Computed values

HSE06 on r²SCAN geometries run on InGaZnO4 quenched into the amorphous state at 270 K ps⁻¹, Zn atom (bonded to 4 O; 3.15 Å from the defect) at interstitial H (charge +1; as a hydroxyl; nearest metals In at 2.7 Å, Zn at 2.8 Å, In at 2.8 Å, In at 3.1 Å and In at 3.1 Å) (remark: such values missed their lab check; a learned potential made the glass; includes a lasting rearrangement of the glass) finished: nuclear quadrupole coupling constant C_Q of ⁶⁷Zn = 16.9 MHz
r2SCAN meta-GGA run on amorphous In-Ga-Zn-O (In:Ga:Zn = 1:1:4), Zn atom (bonded to 4 O; 3.95 Å from the defect) at an O vacancy holding one H (charge +1; as H on metal; the missing O was bonded to 1 In, 1 Ga and 1 Zn; nearest metals In at 1.8 Å, Zn at 2.5 Å, Ga at 2.6 Å, In at 3.2 Å and Zn at 3.4 Å) (remark: such values missed their lab check; a learned potential made the glass) finished: nuclear quadrupole coupling constant C_Q of ⁶⁷Zn = 11.4 MHz, asymmetry parameter of the nuclear quadrupole interaction = 0.82
LAK on r²SCAN geometries run on amorphous Ga-Zn oxide (Ga:Zn = 1:5), Zn atom (neighbours O at 1.82, 1.89 and 1.95 Å; nearest metal Ga at 2.66 Å; 2.43 Å from the defect) at an O vacancy (charge +2; the missing O was bonded to 4 Zn; nearest metals Zn at 2.4 Å, Zn at 2.5 Å, Zn at 2.5 Å, Zn at 2.7 Å and Zn at 3.6 Å) (remark: such values missed their lab check; a learned potential made the glass) finished: nuclear quadrupole coupling constant C_Q of ⁶⁷Zn = 52.9 MHz, asymmetry parameter of the nuclear quadrupole interaction = 0.60
HSE06 on r²SCAN geometries run on amorphous In-Zn oxide (In:Zn = 1:3), Zn atom (bonded to 4 O; 2.73 Å from the defect) at an O vacancy holding one H (charge +1; as H on metal; the missing O was bonded to 2 In and 2 Zn; nearest metals In at 2.1 Å, Zn at 2.2 Å, In at 2.5 Å, Zn at 2.7 Å and Zn at 2.7 Å) (remark: such values missed their lab check; a learned potential made the glass) finished: nuclear quadrupole coupling constant C_Q of ⁶⁷Zn = 18.2 MHz
r2SCAN meta-GGA run on amorphous In-Ga-Zn oxide (In:Ga:Zn = 1:3:6), Zn atom (bonded to 4 O; 3.81 Å from the defect) at interstitial H (charge -1; as H on metal; nearest metals Zn at 1.7 Å, In at 1.9 Å, Zn at 2.8 Å, Zn at 2.9 Å and Zn at 3.2 Å) (remark: such values missed their lab check; a learned potential made the glass; usually not the lowest form at this charge) finished: nuclear quadrupole coupling constant C_Q of ⁶⁷Zn = 19.5 MHz, asymmetry parameter of the nuclear quadrupole interaction = 0.36
r2SCAN meta-GGA run on amorphous In-Ga-Zn-O (In:Ga:Zn = 2:1:1), Zn atom (bonded to 4 O and 1 H; to 4 O without the defect; 1.87 Å from the defect) at interstitial H (charge -1; as H on metal; nearest metals In at 1.8 Å, Zn at 1.9 Å, Zn at 1.9 Å, Zn at 2.3 Å and Ga at 3.2 Å) (remark: such values missed their lab check; a learned potential made the glass; usually not the lowest form at this charge) finished: nuclear quadrupole coupling constant C_Q of ⁶⁷Zn = 20.9 MHz, asymmetry parameter of the nuclear quadrupole interaction = 0.47
r2SCAN meta-GGA run on amorphous oxide of In and Zn in the atomic ratio 5:1, Zn atom (bonded to 4 O; 2.37 Å from the defect) at interstitial H (charge -1; as a hydroxyl; nearest metals Zn at 2.4 Å, Zn at 2.5 Å, In at 2.7 Å, In at 2.7 Å and In at 3.5 Å) (remark: such values missed their lab check; a learned potential made the glass; it may ionize in a larger cell; metals trap two of the electrons, and in HSE06 such forms are almost never as stable as charge +1; includes a lasting rearrangement of the glass) finished: nuclear quadrupole coupling constant C_Q of ⁶⁷Zn = -15.1 MHz, asymmetry parameter of the nuclear quadrupole interaction = 0.49
HSE06 on r²SCAN geometries run on amorphous oxide of In and Zn in the atomic ratio 1:5, Zn atom (bonded to 3 O; to 4 O without the defect; 1.66 Å from the defect) at an O vacancy (charge 0; the missing O was bonded to 4 Zn; nearest metals Zn at 1.4 Å, Zn at 1.7 Å, Zn at 2.1 Å, Zn at 2.5 Å and Zn at 3.6 Å) (remark: such values missed their lab check; a learned potential made the glass) finished: nuclear quadrupole coupling constant C_Q of ⁶⁷Zn = -17.1 MHz